{"formula": "hydroxyl-covered (0001) plane of α-phase Al2O3 with 15.3 × 10¹⁴ bridging OH groups per cm²", "case": "ordered monolayer of the silanetriol C11H27NO3Si (O-H* + R-Si(OH)3 → O-Si(OH)2R* + H2O, R = 11-aminoundecyl), 3.41 × 10¹⁴ molecules/cm², 2 per cell", "xc": "rev-vdW-DF2", "remark": "this kind of calculation missed its lab check; such changes were mostly too negative; the silanes aren't cross-linked", "change in work function on coating (the step in the vacuum level, with no band bending) [eV]": 1.00}
{"formula": "bare Ni(111) surface", "case": "ordered monolayer of the phosphonic acid C6H7O3P (R-PO(OH)2 → RPO3H* + ½ H2, R = phenyl), 3.21 × 10¹⁴ molecules/cm², 1 per cell", "xc": "r2SCAN+rVV10 on rev-vdW-DF2 geometries", "remark": "this kind of calculation missed its lab check; such changes were mostly too negative", "change in work function on coating [eV]": -1.58}
{"formula": "monoclinic HfO2(-111), hydroxylated with 2.3 singly coordinated (terminal) OH and 2.3 bridging OH per nm²", "case": "ordered monolayer of the aminosilane C16H37NSi (O-H* + R-SiMe2(NMe2) → O-SiMe2R* + HNMe2, R = dodecyl), 2.29 × 10¹⁴ molecules/cm², 1 per cell", "xc": "r2SCAN+rVV10 on rev-vdW-DF2 geometries", "remark": "this kind of calculation missed its lab check; such changes were mostly too negative", "change in work function on coating (the step in the vacuum level, with no band bending) [eV]": -0.37}
{"formula": "bare Pt(111) surface", "case": "ordered monolayer of the phosphonic acid C6H7O3P (R-PO(OH)2 → RPO3* + H2, R = phenyl), 3.75 × 10¹⁴ molecules/cm², 1 per cell", "xc": "BEEF-vdW on rev-vdW-DF2 geometries", "remark": "this kind of calculation missed its lab check; such changes were mostly too negative", "change in work function on coating [eV]": -1.48}
{"formula": "bare Al(111) surface", "case": "ordered monolayer of the carboxylic acid C7H5F9O2 (R-COOH → RCOO* + ½ H2, R = 1H,1H,2H,2H-perfluorohexyl), 2.9 × 10¹⁴ molecules/cm², 1 per cell", "xc": "rev-vdW-DF2", "remark": "this kind of calculation missed its lab check; such changes were mostly too negative; a thicker slab binds a little more weakly", "change in work function on coating [eV]": -0.53}
{"formula": "bare Ti(0001) surface", "case": "ordered monolayer of the thiol C12H26S (R-SH → RS* + ½ H2, R = dodecyl), 4.49 × 10¹⁴ molecules/cm², 1 per cell", "xc": "rev-vdW-DF2", "remark": "this kind of calculation missed its lab check; r2SCAN+rVV10's magnetism here may be an artefact; such changes were mostly too negative; without spin, though the layer may be magnetic", "change in work function on coating [eV]": -1.93}
{"formula": "bare AlN(10-10)", "case": "ordered monolayer of the carboxylic acid C12H24O3 (R-COOH → RCOO* + H*, R = 11-hydroxyundecyl, H* on a surface anion), 3.24 molecules per nm², 1 per cell", "xc": "BEEF-vdW on rev-vdW-DF2 geometries", "remark": "this kind of calculation missed its lab check; such changes were mostly too negative", "change in work function on coating (the step in the vacuum level, with no band bending) [eV]": -1.20}
{"formula": "bare ZnO(10-10) in the wurtzite structure", "case": "ordered monolayer of the sulfonic acid C4H10O3S (R-SO3H → RSO3* + H*, R = butyl, H* on a surface anion), 2.98 × 10¹⁴ molecules/cm², 1 per cell", "xc": "r2SCAN+rVV10 on rev-vdW-DF2 geometries", "remark": "this kind of calculation missed its lab check; such changes were mostly too negative", "change in work function on coating (the step in the vacuum level, with no band bending) [eV]": 0.36}
{"formula": "bare RuAl(110)", "case": "ordered monolayer of the phosphonic acid C6H7O3P (R-PO(OH)2 → RPO3H* + ½ H2, R = phenyl), 3.99 molecules per nm², 2 per cell", "xc": "r2SCAN+rVV10 on rev-vdW-DF2 geometries", "remark": "this kind of calculation missed its lab check; r2SCAN+rVV10's magnetism here may be an artefact; such changes were mostly too negative", "change in work function on coating [eV]": -1.73}
{"formula": "clean rutile SnO2 (110) surface", "case": "ordered monolayer of the carboxylic acid C9H18O2 (R-COOH → RCOO* + H*, R = octyl, H* on a surface anion), 4.66 × 10¹⁴ molecules/cm², 2 per cell", "xc": "rev-vdW-DF2", "remark": "this kind of calculation missed its lab check; sensitive to the slab's thickness; such changes were mostly too negative; not every molecule is bonded to the surface; protons moved, so the layer isn't quite the equation's product", "change in work function on coating (the step in the vacuum level, with no band bending) [eV]": -2.17}
{"formula": "bare Ir(111) surface", "case": "ordered monolayer of the alcohol C4H10O (R-OH → RO* + ½ H2, R = butyl), 3.93 × 10¹⁴ molecules/cm², 1 per cell", "xc": "optB88-vdW on rev-vdW-DF2 geometries", "remark": "this kind of calculation missed its lab check; such changes were mostly too negative; noisy by about 0.05 eV", "change in work function on coating [eV]": -1.04}
{"formula": "bare rutile TiO2(110)", "case": "ordered monolayer of the phosphonic acid C11H26NO3P (R-PO(OH)2 → RPO3H* + H*, R = 11-aminoundecyl, H* on a surface anion), 2.61 molecules per nm², 1 per cell", "xc": "BEEF-vdW on rev-vdW-DF2 geometries", "remark": "this kind of calculation missed its lab check; sensitive to the slab's thickness; such changes were mostly too negative", "change in work function on coating (the step in the vacuum level, with no band bending) [eV]": -1.24}